According to r²SCAN+rVV10//rev-vdW-DF2, CH3C(a) → CH2C(a) + H(a) on the Mo(110) facet (remark: not checked against measurements) has a reaction energy (each species adsorbed separately) of -0.20 eV. According to rev-vdW-DF2, oxygen-assisted abstraction NH3* + O* → NH2* + OH* on Ru(10-15) precovered with 8.9 O per nm² (slab cell with a surface area of 1.35 nm²) (remark: not checked against measurements; the layer rearranges into a higher form than its reference, and a lower one may exist; the search may have missed a lower arrangement of the layer) has a reaction energy (each species adsorbed separately) of -0.05 eV.